DFT results

When Eu3SnSeTe3 (R3m) is calculated with HSE06 hybrid DFT, the maximum local spin moment is 6.968 μ_B.